Calculated properties

* GeO$_4$Si (Cmmm), +1.5% shear strain between [001] and [010]: LDA energy relative to the unstrained cell 0.991 meV/atom, shear stress 2.527 GPa
* L21 AlFe$_2$Mn, +2.4% uniaxial strain along [110]: CHGNet 0.3.0 (machine-learned potential) (remark: not the ground state) energy relative to the unstrained cell 2.406 meV/atom, uniaxial stress, positive in tension 3.004 GPa
* InLiO$_8$W$_2$ (C2/c), +4.5% shear strain between [100] and [010]: GGA-PBEsol energy relative to the unstrained cell 2.752 meV/atom, shear stress 1.693 GPa
* wurtzite ZnS (P63mc), +1% biaxial strain in the (10-10) plane: Stillinger-Weber (force field) energy relative to the unstrained cell 1.167 meV/atom, mean in-plane stress, positive in tension 0.907 GPa
* CGe$_5$Si$_4$Sn$_2$ (P1), +1.5% shear strain between [001] and [010]: PET-OMAD-S (machine-learned potential) energy relative to the unstrained cell 0.690 meV/atom, shear stress 0.664 GPa
* Ba$_2$O$_9$SrTi$_3$ (Cmmm), -0.5% biaxial strain in the (001) plane: MACE-MPA-0 (machine-learned potential) energy relative to the unstrained cell 0.653 meV/atom, mean in-plane stress, positive in tension -1.648 GPa
* γ-Co$_2$O$_4$Si, +0.5% biaxial strain in the (001) plane: rigid-ion Morse (force field) energy relative to the unstrained cell 0.430 meV/atom, mean in-plane stress, positive in tension 1.403 GPa
* BeSeTeZn (Pmm2), +1.2% biaxial strain in the (100) plane: PET-MAD-S 1.6+D3(BJ) (machine-learned potential) energy relative to the unstrained cell 1.209 meV/atom, mean in-plane stress, positive in tension 0.699 GPa